Simulation summary

- amorphous Al2O3 with 7.2 OH per nm², reaction O-[C3H9Si]* + AlMe2(OiPr) → O-AlMe(OiPr)* + [C3H9Si]Me (AlMe2(OiPr) = isopropoxodimethylaluminium) at a full inhibitor layer of (dimethylamino)trimethylsilane (bound by SiMe3(NMe2) + H* → SiC3H9* + C2H7N; 2.7 per nm²), 1.11 nm² cell, gas at 10 Pa: transition-state theory on optB88-vdW//r²SCAN+rVV10 (remark: not checked against measurements; one patch of a glass that a learned potential made; the slab has a lower form; with estimated vibrations) log10 of the net rate per site in s⁻¹, ignoring competing reactions (150 °C) -6.9, log10 of the net rate per site in s⁻¹, ignoring competing reactions (250 °C) -6.5, log10 of the net rate per site in s⁻¹, ignoring competing reactions (350 °C) -6.2
- W(110) (clean surface), reaction Hf(NO3)4 → HfN4O12* (with its ring open) at a full inhibitor layer of aniline (bound by aniline → C6H6N* + ½ H2; 2.7 per nm²), less one molecule per cell,, supercell area 1.48 nm², p_gas = 10 Pa: transition-state theory on r²SCAN+rVV10 (remark: not checked against measurements; an upper limit; other bonds change too; with estimated vibrations) log10 of the net rate per site in s⁻¹, ignoring competing reactions (150 °C) 4.1, log10 of the net rate per site in s⁻¹, ignoring competing reactions (250 °C) 4.0, log10 of the net rate per site in s⁻¹, ignoring competing reactions (350 °C) 4.0
- amorphous SiO2 with 4.1 F per nm², reaction MoOCl4 → MoOCl3* + Cl*, 1.45 nm² cell, gas at 10 Pa: transition-state theory on HSE06-D3(BJ)//r²SCAN+rVV10 (remark: r2SCAN+rVV10 missed its lab check on sticking probabilities; one patch of a glass that a learned potential made; the slab has a lower form; with estimated vibrations) log10 of the net rate per site in s⁻¹, ignoring competing reactions (150 °C) -25.3, log10 of the net rate per site in s⁻¹, ignoring competing reactions (250 °C) -20.7, log10 of the net rate per site in s⁻¹, ignoring competing reactions (350 °C) -17.5, log10 of the net rate per site in s⁻¹, ignoring competing reactions (450 °C) -15.2
- bare Ru(0001), reaction C2H5S* → C2H5* + S* at a full inhibitor layer of diethyl disulfide (bound by Et2S2 → 2 C2H5S*; 2.5 per nm²), 1.57 nm² cell: transition-state theory on optB88-vdW//r²SCAN+rVV10 (remark: r2SCAN+rVV10 missed its lab check on layers' densities and losses; the loss may only thin the layer; the product can fall back, so it assumes a further step that takes 1 s; the products may lie far above their lowest places; with estimated vibrations) log10 of the net rate per site in s⁻¹, ignoring competing reactions (150 °C) 0.6, log10 of the net rate per site in s⁻¹, ignoring competing reactions (250 °C) 0.5, log10 of the net rate per site in s⁻¹, ignoring competing reactions (350 °C) 0.4, log10 of the net rate per site in s⁻¹, ignoring competing reactions (450 °C) 0.3
- amorphous Ta2O5 with 4.7×10¹⁴ OH/cm², reaction O-H* + MoCl5 → O-MoCl4* + HCl at a full inhibitor layer of ethanol (bound by EtOH + OH* → C2H5O* + H2O; 4.7 per nm²), less one molecule per cell,, supercell area 1.27 nm², p_gas = 10 Pa: transition-state theory on r²SCAN+rVV10 (remark: not checked against measurements; a surface atom is drawn up, over an unknown barrier; from a constrained structure, not a true saddle; one patch of a glass that a learned potential made; the inhibitors move aside, over an unknown barrier; the slab has a lower form; the top may be a constrained point on the way into the layer; with estimated vibrations) log10 of the net rate per site in s⁻¹, ignoring competing reactions (250 °C) 1.4, log10 of the net rate per site in s⁻¹, ignoring competing reactions (400 °C) 1.2, log10 of the net rate per site in s⁻¹, ignoring competing reactions (550 °C) 1.2
- O-precovered Mo(110) (θ = 0.5 ML, threefold hollows, 2×1 structure), reaction Ru(EtCp)2 → C14H17Ru* + H* (by C-H scission, on the surface's metal atoms; Ru(EtCp)2 = bis(ethylcyclopentadienyl)ruthenium) at a full inhibitor layer of aniline (bound by aniline → C6H6N* + ½ H2; 3.9 per nm²), less one molecule per cell,, supercell area 1.82 nm², p_gas = 10 Pa: transition-state theory on r²SCAN+rVV10 (remark: not checked against measurements; assumes that the H is carried off; with estimated vibrations) log10 of the net rate per site in s⁻¹, ignoring competing reactions (150 °C) -8.7, log10 of the net rate per site in s⁻¹, ignoring competing reactions (250 °C) -7.2, log10 of the net rate per site in s⁻¹, ignoring competing reactions (350 °C) -6.2
- amorphous MoO3 surface bearing 4.1 OH groups per square nanometer, a model of the native oxide on Mo metal, reaction [C2H5O]* + HfCl4 → Cl* + [C2H5O]HfCl3 at a full inhibitor layer of ethanol (bound by EtOH + OH* → C2H5O* + H2O; 3.4 per nm²), supercell area 1.46 nm², p_gas = 10 Pa: transition-state theory on r²SCAN+rVV10 (remark: not checked against measurements; from a constrained structure, not a true saddle; one patch of a glass that a learned potential made; with estimated vibrations) log10 of the net rate per site in s⁻¹, ignoring competing reactions (150 °C) -2.0, log10 of the net rate per site in s⁻¹, ignoring competing reactions (250 °C) 1.8, log10 of the net rate per site in s⁻¹, ignoring competing reactions (350 °C) 3.5
- bare TiN(100), reaction Mo(CO)6 → MoC6O6* (in which its C bonds to the surface's N), 1.16 nm² cell, gas at 10 Pa: transition-state theory on r²SCAN+rVV10 (remark: this method missed its lab check on sticking probabilities; the product can fall back, so it assumes a further step that takes 1 s; with estimated vibrations) log10 of the net rate per site in s⁻¹, ignoring competing reactions (150 °C) -2.9, log10 of the net rate per site in s⁻¹, ignoring competing reactions (250 °C) -2.6, log10 of the net rate per site in s⁻¹, ignoring competing reactions (350 °C) -4.4, log10 of the net rate per site in s⁻¹, ignoring competing reactions (450 °C) -5.9
- hydroxylated monoclinic HfO2(-111), with 2.3 terminal OH and 2.3 bridging OH per nm², reaction O-[C3H9Si]* + MoCl5 → O-MoCl4* + [C3H9Si]Cl at a full inhibitor layer of (dimethylamino)trimethylsilane (bound by SiMe3(NMe2) + H* → SiC3H9* + C2H7N; 3.1 per nm²), less one molecule per cell,, 1.31 nm² cell, gas at 10 Pa: transition-state theory on rev-vdW-DF2//r²SCAN+rVV10 (remark: not checked against measurements; other bonds change too; the reference layer relaxed to a lower form; with estimated vibrations) log10 of the net rate per site in s⁻¹, ignoring competing reactions (250 °C) -0.9, log10 of the net rate per site in s⁻¹, ignoring competing reactions (400 °C) -1.2, log10 of the net rate per site in s⁻¹, ignoring competing reactions (550 °C) -1.3
- amorphous Si3N4 with 4.3 NH2 and 4.3 NH per nm², carrying the product of N-H* + Ru(cymene)(chd) → N-Ru(cymene)(chd·H)*, reaction Ru(cymene)(chd·H)* + H2 → RuH(cymene)(chd·H)* + H* (with that H on an atom that held the fragment), 1.16 nm² cell, gas at 10 Pa: transition-state theory on HSE06-D3(BJ)//r²SCAN+rVV10 (remark: not checked against measurements; a lower path may exist; its edge-sharing tetrahedra may be unusually reactive; one patch of a glass that a learned potential made; the product can fall back, so it assumes a further step that takes 1 s; the reference surface relaxed to a lower form; the slab has a lower form; the surface rearranged as it relaxed; with estimated vibrations) log10 of the net rate per site in s⁻¹, ignoring competing reactions (150 °C) -12.6, log10 of the net rate per site in s⁻¹, ignoring competing reactions (250 °C) -12.4, log10 of the net rate per site in s⁻¹, ignoring competing reactions (350 °C) -12.2, log10 of the net rate per site in s⁻¹, ignoring competing reactions (450 °C) -12.1
- hydroxylated wurtzite ZnO(0001), with 5.6 bridging OH per nm², reaction Hf(NMe2)4 → Hf(NMe2)3* + NMe2* (Hf(NMe2)4 = tetrakis(dimethylamido)hafnium) at a full inhibitor layer of (dimethylamino)trimethylsilane (bound by SiMe3(NMe2) + H* → SiC3H9* + C2H7N; 2.8 per nm²), 1.44 nm² cell, gas at 10 Pa: transition-state theory on optB88-vdW//r²SCAN+rVV10 (remark: not checked against measurements; an unconfirmed saddle; in the adsorbed product the ligand only bridges to the surface; the polar slab has an unscreened field; the product can fall back, so it assumes a further step that takes 1 s; with estimated vibrations) log10 of the net rate per site in s⁻¹, ignoring competing reactions (150 °C) -31.8, log10 of the net rate per site in s⁻¹, ignoring competing reactions (250 °C) -29.6, log10 of the net rate per site in s⁻¹, ignoring competing reactions (350 °C) -28.2
- clean distorted cubic-phase TaN(100), reaction Hf(NEtMe)4 → C12H31HfN4* + H* (by C-H scission, on the surface's metal atoms; Hf(NEtMe)4 = tetrakis(ethylmethylamido)hafnium), supercell area 1.54 nm², p_gas = 10 Pa: transition-state theory on r²SCAN+rVV10 (remark: this method missed its lab check on sticking probabilities; a structure isn't fully relaxed; the ideal slab's distortion is peculiar to this cell; with estimated vibrations) log10 of the net rate per site in s⁻¹, ignoring competing reactions (150 °C) 1.5, log10 of the net rate per site in s⁻¹, ignoring competing reactions (250 °C) 3.5, log10 of the net rate per site in s⁻¹, ignoring competing reactions (350 °C) 4.0, log10 of the net rate per site in s⁻¹, ignoring competing reactions (450 °C) 4.0
- 2×1 reconstruction of the Si0.5Ge0.5 (100) surface terminated with one hydrogen per dimerized atom, reaction Ge-H* + MoCl5 → Ge-Cl* + MoHCl4, supercell area 1.22 nm², p_gas = 10 Pa: transition-state theory on rev-vdW-DF2//r²SCAN+rVV10 (remark: this method missed its lab check on sticking probabilities; one random arrangement of the alloy; with estimated vibrations) log10 of the net rate per site in s⁻¹, ignoring competing reactions (150 °C) 1.1, log10 of the net rate per site in s⁻¹, ignoring competing reactions (250 °C) 0.8, log10 of the net rate per site in s⁻¹, ignoring competing reactions (350 °C) 0.6, log10 of the net rate per site in s⁻¹, ignoring competing reactions (450 °C) 0.5
- Co(0001) (clean surface), reaction C6H17N2Si* → CH2* + C5H15N2Si* at a full inhibitor layer of bis(dimethylamino)dimethylsilane (bound by SiMe2(NMe2)2 → SiC6H17N2* + ½ H2; 0.7 per nm²), lateral cell area: 1.47 nm²: transition-state theory on r²SCAN+rVV10 (remark: this method missed its lab check on layers' densities and losses; faster ways of decomposing weren't searched; the product can fall back, so it assumes a further step that takes 1 s; the products may lie far above their lowest places; with estimated vibrations) log10 of the net rate per site in s⁻¹, ignoring competing reactions (150 °C) -1.4, log10 of the net rate per site in s⁻¹, ignoring competing reactions (250 °C) -1.2, log10 of the net rate per site in s⁻¹, ignoring competing reactions (350 °C) -1.1, log10 of the net rate per site in s⁻¹, ignoring competing reactions (450 °C) -1.1
- Cu(111) (clean surface), reaction Ru(chd)(CO)3 → Ru(CO)3* + chd* (Ru(chd)(CO)3 = tricarbonyl(1,3-cyclohexadiene)ruthenium) at a full inhibitor layer of 3-hexyne (bound by hexyne → C6H9* + ½ H2; 2.7 per nm²), less one molecule per cell,, supercell area 1.48 nm², p_gas = 10 Pa: transition-state theory on optB88-vdW//r²SCAN+rVV10 (remark: not checked against measurements; a by-product's leaving isn't counted; from a constrained structure, not a true saddle; the inhibitors move aside, over an unknown barrier; the product can fall back, so it assumes a further step that takes 1 s; the top may be a constrained point on the way into the layer; with estimated vibrations) log10 of the net rate per site in s⁻¹, ignoring competing reactions (150 °C) -0.9, log10 of the net rate per site in s⁻¹, ignoring competing reactions (250 °C) -3.1, log10 of the net rate per site in s⁻¹, ignoring competing reactions (350 °C) -4.7
- bare Pt(111), reaction Hf(NMe2)4 → Hf(NMe2)3* + NMe2* (Hf(NMe2)4 = tetrakis(dimethylamido)hafnium) at a full inhibitor layer of pyridine (bound by pyridine → C5H4N* + ½ H2; 4.2 per nm²), less one molecule per cell,, 1.67 nm² cell, gas at 10 Pa: transition-state theory on optB88-vdW//r²SCAN+rVV10 (remark: not checked against measurements; from a constrained structure, not a true saddle; the product can fall back, so it assumes a further step that takes 1 s; with estimated vibrations) log10 of the net rate per site in s⁻¹, ignoring competing reactions (150 °C) -29.9, log10 of the net rate per site in s⁻¹, ignoring competing reactions (250 °C) -27.7, log10 of the net rate per site in s⁻¹, ignoring competing reactions (350 °C) -26.2